First-principles data

With HSE06, we obtain for Ca1 H1 Na1 O1 (P21/m) a calculated electronic band gap of 5.11 eV. Calculations on Mo1 Na4 O5 (P-1) with HSE06 yield a calculated lowest direct bandgap of 4.41 eV.